First-principles data

Ti3Mo2Al (space group P4/mmm) | DFT-PBEsol | DOS near EF (about ±0.2 eV) 0.989 states/eV per atom | G_VRH 41.08 GPa | E_VRH 113.2 GPa | stiffness matrix element C11 239.4 GPa | stiffness matrix element C12 122.3 GPa | stiffness matrix element C13 110.4 GPa
Cu2La2Mg2Si3Ge (space group C2), lattice parameters set to Mg2La2Ag2Si3Ge values | DFT-PBEsol | DOS near EF (about ±0.2 eV) 0.471 states/eV per atom